First-principles data

r²SCAN on r²SCAN+rVV10 geometries gives a surface Hf atom (bonded to 6 O, and to As of the adsorbate; 1.1 Å below the adsorbate-free surface's top heavy atom) beside intact adsorbed AsH3 on bare monoclinic HfO2(-111) (coverage 0.76 per nm²) a ground-state q<sub>Bader</sub>(Hf) of 2.61 e and a Bader charge on core-ionised Hf, counting the hole's positive charge of 2.71 e.